First-principles data

clean (110)-oriented RuAl surface, surface Ru atom (bonded to 6 Al and 4 Ru, and to Cl and Mo of the adsorbate; 0.3 Å above the adsorbate-free surface's top heavy atom) beside intact adsorbed MoO2Cl2, θ = 1.00 nm⁻²
functional: r2SCAN+rVV10
remark: partly dissociated, with a bond stretched by over 18%; at best metastable, as a reacted form is lower
d_min(Ru–Al): 2.56 angstrom
d_max(Ru–Al): 2.81 angstrom
d_min(Ru–Ru): 2.94 angstrom
maximum Ru–Ru bond length: 3.19 angstrom
surface–adsorbate Ru–Cl bond length: 2.41 angstrom
surface–adsorbate Ru–Mo bond length: 2.73 angstrom